First-principles data

Calculations on the reaction Ru(cymene)(chd)* → Ru(cymene)* + chd* on Ru(0001) precovered with 5.7 CO per nm² (1.59 nm² cell, chd: 1,3-cyclohexadiene, cymene: p-cymene) with r2SCAN+rVV10//rev-vdW-DF2 (remark: the same calculation in rev-vdW-DF2 missed its lab check on clean surfaces' barriers; the barrier may be too high, as the path starts above the reactants' lowest state; the path may rise further; any barrier to entering the layer is left out; only an estimate, as no saddle converged) yield a saddle-point energy with respect to the gaseous reactant of -0.84 eV. Calculations on CH3CH2I* → C2H5* + I* on Mo(110) precovered with 5.3 Br/nm² (cell cross-section 1.12 nm^2) with r2SCAN+rVV10//rev-vdW-DF2 (remark: the same calculation in rev-vdW-DF2 missed its lab check on clean surfaces' barriers; the layer rearranges into a higher form than its reference, and a lower one may exist; any barrier to entering the layer is left out) yield a saddle-point energy with respect to the gaseous reactant of -0.48 eV. With optB88-vdW//rev-vdW-DF2, we obtain for the dissociation of adsorbed N2H4 into 2 adsorbed NH2 on Ir(111) at a Cp precoverage of 1.9 nm⁻² (cell cross-section 1.61 nm^2) (remark: the same calculation in rev-vdW-DF2 missed its lab check on clean surfaces' barriers; the layer has a lower arrangement that the search missed; any barrier to entering the layer is left out) a saddle-point energy with respect to the gaseous reactant of -0.99 eV. With rev-vdW-DF2, we obtain for the reaction Rh(cod)(Cp)* → Rh(cod)* + (Cp)* on Rh(211) precovered with 1.1 (Cp) per nm² (1.78 nm² cell, cod: 1,5-cyclooctadiene) (remark: this method missed its lab check on clean surfaces' barriers) a saddle-point energy with respect to the gaseous reactant of -2.38 eV and a change in apparent activation energy relative to the clean surface, both measured from the gas phase of 0.55 eV.